{"formula": "m-HfO2", "case": "Ca_Hf–W_Hf pair, charge +1, spin 1/2, about C1 symmetry, nucleus: W with 7 O at 1.81 to 2.30 Å, part of the defect, 3.76 Å from the atom with the most spin", "xc": "PBEsol on HSE06 geometries", "remark": "this charge is never the stable one", "∫(ρ↑ − ρ↓) dV over the atom's Voronoi cell [electrons]": -0.002}